Simulation summary

tetragonal K₂TaNbO₆ [P4/mmm], pressure: 2 GPa by PBEsol (remark: doubtful) -> hole mass (harmonic mean over directions) 1.448 m_e
monoclinic Sn₃Ge₂SiN₈ [C2/m] by PBEsol (remark: doubtful) -> hole mass (harmonic mean over directions) 0.935 m_e